Computed values

[DFT (PBEsol)] α-cristobalite SiO2(101) with 4.9 single silanols per nm², band of the rock of CH3 bonded to C (the 4th highest in wavenumber of 5 such; one mode per cell) at the reacting site after the step O-SiMe3* + [AlMe2(OiPr)]2 → O-Al2Me3(OiPr)2* + SiMe4 (earlier: SiMe3(NMe2) binds at O-H and loses NMe2 as HNMe2), 1.6 nm² cell (remark: not checked against measurements; the product may have lower forms): IR band intensity per simulation cell (electric field along the surface normal) = 0.5 km/mol